DFT results

DFT (PBEsol) gives Sc$_{2}$RuP in Amm2 (remark: without LO-TO splitting) a highest Γ-point phonon frequency of 357 cm^-1.